{"formula": "potassium copper telluride KCuTe", "sg": "P63/mmc", "xc": "r2SCAN+rVV10", "K-site V_zz [×10²¹ V/m²]": -0.96, "EFG asymmetry parameter η at the K site": 0.00, "absolute value of eQV_zz/h at the potassium nucleus [MHz]": 1.40, "highest zero-field quadrupole resonance frequency of the K nuclei [MHz]": 0.700, "Cu-site V_zz [×10²¹ V/m²]": 9.20, "EFG asymmetry parameter η at the Cu site": 0.00}
{"formula": "scandium iridium oxide Sc2Ir2O7", "sg": "Fd-3m", "xc": "r2SCAN", "Sc-site V_zz [×10²¹ V/m²]": -4.28, "EFG asymmetry parameter η at the Sc site": 0.00, "absolute value of eQV_zz/h at the scandium nucleus [MHz]": 22.8, "highest zero-field quadrupole resonance frequency of the Sc nuclei [MHz]": 4.88}